Simulation summary

Compound & Symmetry & System & Functional & Remark & Result \\
\hline
amorphous 5:1:3 indium-gallium-zinc oxide & - & O atom (bonded to 4 In; 3.60 Å from the defect) at an O vacancy (charge +2; the missing O was bonded to 3 In; nearest metals In at 2.3 Å, In at 2.6 Å, In at 2.6 Å, Zn at 2.9 Å and In at 2.9 Å) & DFT-r2SCAN & such values missed their lab check; a learned potential made the glass & oxygen-17 quadrupolar coupling C_Q 3.57 MHz; η_Q 0.68 \\
clean Ge(001)-2×1 & - & reaction SiH2Cl2(g) → SiHCl2* + H* (dissociative adsorption; SiHCl2 goes to the P atom and H to the Ge atom) at the two atoms of one dimer (bare Ge and bare P), 2.56 nm² cell & r2SCAN+rVV10 & this method missed its lab check on barriers & energy barrier measured from the adsorbed state 0.43 eV; E_TS − E(separated reactants) -0.07 eV; reverse activation barrier E_a(rev) 1.45 eV; energetic span of the reaction path (largest rise from any state to a later one) 0.43 eV \\
hydroxylated α-Al2O3(0001) with a bridging OH density of 15.3 nm⁻² & - & band of the O-H stretch of hydrogen-bonded OH bonded to two Al (the lower in wavenumber of 2 such; one mode per cell) at the reacting site after the step O-H* + Hf(OMe)4 → O-Hf(OMe)3* + MeOH, 1.4 nm² cell & DFT-PBEsol & the product may have lower forms & average bond length for the stretching mode 1.004 angstrom \\
the gas-phase protolysis Al(CH3)3 + HN(CH3)2 → Al(N(CH3)2)(CH3)2 + CH4 & - & - & r2SCAN-D4//ωB97X-D3(BJ) & the same calculation in ωB97M-V missed its lab check on activation energies & activation enthalpy at 298 K relative to the separated reactants on the singlet surface -11.7 kJ/mol \\
clean (110) facet of W & - & reaction HfCp(NMe2)3 → C11H22HfN3* + H* (by C-H scission; HfCp(NMe2)3 = (cyclopentadienyl)tris(dimethylamido)hafnium) at a full inhibitor layer of benzaldehyde (bound by benzaldehyde → C7H5O* + ½ H2; 2.0 per nm²), less one molecule per cell,, 1.48 nm² cell, gas at 10 Pa & transition-state theory on r2SCAN+rVV10 & not checked against measurements; an unconfirmed saddle; with estimated vibrations & Arrhenius activation energy of the surface reaction starting from the adsorbed state at 250 °C 0.57 eV; log10 of the pre-exponential factor for the reaction from the adsorbed state in s⁻¹ at 250 °C 13.1; common logarithm of the forward reaction rate coefficient (per second, from the adsorbed state) at 250 °C 7.6; log10 of the backward rate constant (s⁻¹) at 250 °C 1.6; log10 of the reaction probability at 250 °C 0.0 \\
wurtzite AlN & P63mc & vacancy of N, charge +2, spin 1/2, about C3v symmetry, nucleus: N with 4 Al at 1.83 to 1.92 Å, 1.83 Å from the atom with the most spin, mean of 6 alike & r2SCAN on HSE06 geometries & in a test radical the isotropic part was over 25% off the all-electron value & isotropic ¹⁴N hfcc 4.01 MHz; ¹⁴N dipolar HFCC A_dip (A∥ = A_iso + 2A_dip) 1.12 MHz \\
a-HfO2 slab with 6.7 surface OH per nm² & - & reaction [C5H7O2]* + HfCp(NMe2)3 → NMe2* + [C5H7O2]Hf(C5H5)(NMe2)2* (HfCp(NMe2)3 = (cyclopentadienyl)tris(dimethylamido)hafnium) at a full inhibitor layer of acetylacetone (enol) (bound by Hacac + OH* → C5H7O2* + H2O; 3.3 per nm²), less one molecule per cell,, 1.19 nm² cell, gas at 10 Pa & transition-state theory on ωB97M-V//r2SCAN+rVV10 & not checked against measurements; a higher saddle may lie on the way; from a constrained structure, not a true saddle; one patch of a glass that a learned potential made; other bonds change too; with estimated vibrations & log10 of the net rate per site in s⁻¹ at 150 °C, ignoring competing reactions -25.6; log10 of the net rate per site in s⁻¹ at 250 °C, ignoring competing reactions -21.6; log10 of the net rate per site in s⁻¹ at 350 °C, ignoring competing reactions -18.9 \\
non-crystalline SiO2 of normal mass density from a bond-switching simulation & - & one triplet O2 molecule, at one cell's bottleneck, in a ring of 9 Si and 9 O atoms, centred 1.98 Å from the nearest atom of the undisturbed glass, closest contact O to O 2.49 Å & transition-state theory on r2SCAN+rVV10 & this method missed its lab check on average over such films; the glass is a bond-switching model; the search can miss sites where the gas takes an electron or reacts; uncertain by an order of magnitude or more; this model of silica is too open, and so too permeable & log₁₀[P/(mol m⁻¹ s⁻¹ Pa⁻¹)] (that cell, dilute gas, 25 °C) -27.6; log₁₀[P/(mol m⁻¹ s⁻¹ Pa⁻¹)] (that cell, dilute gas, 200 °C) -23.0; log₁₀[P/(mol m⁻¹ s⁻¹ Pa⁻¹)] (that cell, dilute gas, 400 °C) -20.5; log₁₀[P/(mol m⁻¹ s⁻¹ Pa⁻¹)] (that cell, dilute gas, 900 °C) -18.0 \\
gas-phase reaction SnH3(NiPr2) → SnH4 + iPrN=CMe2 & - & - & ωB97M(2)//PBE0-D3(BJ) & not checked against measurements & ΔH_rxn at 298 K 52.6 kJ/mol \\
non-crystalline SiO2 with 1 mol of OH per 6 mol of Si (simulation cell Si36O75H6) & - & reaction Si-OH + H2O → Si-OH + H2O of one molecule with one Si-OH bond, at one 1.62 Å bond picked for a low transition state, with the attacked Si bonded to 4 O, and the leaving O to 1 H and 1 Si at an angle of 114° to the bond, at the transition state & r2SCAN+rVV10 & the glass is a bond-switching model; the highest of 2 saddles & imaginary-mode wavenumber with the rest of the host held rigid 942 cm^-1; Si–O distance (attacked atom to leaving atom) 1.76 angstrom; separation between the Si under attack and the incoming molecule's O 1.86 angstrom; distance between the attacking molecule's oxygen and the transferring hydrogen 1.27 angstrom; distance between the leaving O and the transferred H 1.15 angstrom \\
bare Cu(111) & - & N atom (in C3H11AlN; bonded to 3 C and Al) of reacted AlH3(NMe3) (split into C3H11AlN (on Cu) and H (on Cu)), coverage 1.14 per nm² & PBEsol ΔSCF on r2SCAN+rVV10 geometries & its lab check passed, but had no case like this; other products may be lower; the hole is probably overscreened in this small cell & BE(N 1s) relative to the Fermi edge with single-line experimental calibration 401.45 eV \\
H3O⁺-promoted hydrolysis of the Si–N bond of the Si3N4 model cluster Si(NH2)2F-NHSiH3 in water & - & 1 further explicit water, etchant at 1 mol/L, associative path & PBE0-D3(BJ)/SMD//B3LYP-D4 & this method missed its lab check; probably overstates the barrier, as another protonated group would leave first; with so few waters the separated reactants lie too high, so the etchant seems too reactive; ωB97M-V's Si-N barriers are far below those from measured etch rates & Gibbs free energy barrier at 25 °C (largest rise from the reactants or any preceding minimum) 71.4 kJ/mol; log10(k_Eyring/s⁻¹) per bond at 25 °C with 1 mol/L etchant 0.3 \\
gas-phase reaction between MoO2I2 and SiCl2 yielding the insertion product MoO2(SiCl2I)I & - & - & r2SCAN-D4//ωB97X-D3(BJ) & the same calculation in ωB97M-V missed its lab check on activation energies; a lower saddle may exist & ΔH_TS (298 K, singlet, step 2 of 2, vs. separated reactants) -85.2 kJ/mol \\
B2H6 adsorbate on a clean NiAl(110) substrate & - & coverage 1.08 per nm², intact & vdW-DF2 & the same calculation in r2SCAN+rVV10 missed its lab check; partly dissociated, with a bond stretched by over 18%; at best metastable, as a reacted form is lower in r2SCAN+rVV10 & energy of adsorption, negative when adsorption is favorable -0.21 eV \\
hydrogen at a Σ5 coincidence-site-lattice symmetric tilt boundary in fcc Rh, (210) plane and [001] tilt axis & - & interstitial, 1.24 solute atoms per nm² & PBEsol + Landauer transport & the same calculation in r2SCAN missed its lab check on pure metals' clean boundaries; may not be converged & excess specific resistance relative to the clean boundary -0.002 fΩ m²; RA product 0.315 fΩ m²; average probability of electron reflection 42.5 %; area-normalised Landauer conductance, G/A 1.346 ×10¹⁵ S/m² \\
unsaturated Si bond (backing atoms Ge, Ge, O) in the vicinity of the boundary between HfO2/SiO2 and Si0.75Ge0.25(001) constrained to the Si in-plane lattice parameter & - & 0.4 Å into the Si0.75Ge0.25 from interface 4, the lower (001) face of Si0.75Ge0.25 against SiO2 & DFT-r2SCAN & one site in one model; the same calculation in HSE06 failed its lab check on Si and SiC & effective correlation energy U_eff at charge state 0 0.76 eV \\